As measured, ZrCu (amorphous) has a shear modulus of 28.7 GPa (ultrasonic velocity) and a Young's modulus of 85.3 GPa (293 K). With DFT (r2SCAN), we obtain for cubic ZrCu in Pm3̄m a Fermi-surface average of vF of 4.359 10⁵ m/s, an electron spin polarization in an energy window around EF of -4.10 %, a polycrystalline shear modulus in the Voigt-Reuss-Hill approximation of 38.43 GPa, a Young's modulus (Voigt–Reuss–Hill average) of 104.6 GPa, a C11 of 163.9 GPa and a C12 of 105.6 GPa. With DFT (r2SCAN), we obtain for Ru2FePb in Fm-3m a Fermi-surface average of vF of 4.505 10⁵ m/s and a largest atomic spin magnetic moment of 3.299 Bohr magnetons. With DFT (r2SCAN), we obtain for rhombohedral InGaNSb in R3m (under uniaxial strain of -2.4% in the [0001] direction, other dimensions fixed) (remark: doubtful) a Fermi-surface average of vF of 5.011 10⁵ m/s. When EuTe (Fm-3m) is measured, the ordered moment is 6.94 μB (NaCl type, for Eu, extrapolated to 0 K). Calculations on cubic EuTe in Fm3̄m with r2SCAN+rVV10 yield a Fermi-surface average of vF of 1.539 10⁵ m/s and a largest atomic spin magnetic moment of 6.557 Bohr magnetons. With DFT (LDA), we obtain for cubic W in Im3̄m a Fermi-surface average of vF of 8.312 10⁵ m/s. With DFT (PBE), we obtain for AuCu3-type LaPb₃ (remark: doubtful) a Fermi-surface average of vF of 4.969 10⁵ m/s. Calculations on PdAu in R-3m (+2.4% uniaxial strain along [1-100], other dimensions held) with rev-vdW-DF2 yield a Fermi-surface average of vF of 4.813 10⁵ m/s, an E_strained − E_unstrained of 6.440 meV per atom and a uniaxial stress (tension positive) of 5.006 GPa. With DFT (LDA), we obtain for hexagonal ordered Sn₀.₅Ge₀.₅ in P6₃/mmc (remark: doubtful) a Fermi-surface average of vF of 10.30 10⁵ m/s. With DFT (PBEsol), we obtain for half-Heusler ErNiSb in F-43m (-0.75% biaxial strain in the (001) plane) a Fermi-surface average of vF of 0.938 10⁵ m/s, a largest atomic spin magnetic moment of 2.633 Bohr magnetons, an E_strained − E_unstrained of 1.490 meV per atom and an average in-plane normal stress (+ tensile, − compressive) of -1.622 GPa. Calculations on tetragonal CaAl₂ in I4/mmm (fixed CaCd₂ cell) with MS2 yield a Fermi-surface average of vF of 8.969 10⁵ m/s. Experiment gives Ni3Si (Pm-3m) a Young's modulus of 139.3 GPa. With DFT (PBEsol), we obtain for L12 Ni₃Si a Fermi-surface average of vF of 1.661 10⁵ m/s, a polycrystalline shear modulus in the Voigt-Reuss-Hill approximation of 118.2 GPa, a Young's modulus (Voigt–Reuss–Hill average) of 304.5 GPa, a C11 of 352.5 GPa, a C12 of 182.9 GPa and a C44 of 147.7 GPa. Calculations on hexagonal RhCu in P6₃/mmc (fixed CoCu cell) with DFT (PBEsol) yield a Fermi-surface average of vF of 3.207 10⁵ m/s and a largest atomic spin magnetic moment of 0.000 Bohr magnetons.